vdW-DF-C09 gives rhombohedral LaScB2O6 (space group R-3, rhombohedral) ([11-20] axis strained by +1.5%, remaining dimensions unchanged) (remark: doubtful) a directionally averaged hole effective mass (harmonic mean) of 1.820 m_0.
PW91 gives tetragonal WSe3 (space group P4/ncc, tetragonal) a directionally averaged hole effective mass (harmonic mean) of 1.135 m_0.